Simulation summary

## rhombohedral Au₄Li [R-3m, #166]
GGA-PBE results
density of states within about 0.2 eV of the Fermi energy: 0.285 states/eV per atom